First-principles data

NiV2Ta [Ama2, #40] | PET-OMat-S (machine-learned potential) | mean atomic volume: 14.0 Å3/atom
SrLaIr2Ga2 [P-3m1] | r2SCAN | mean atomic volume: 23.0 Å3/atom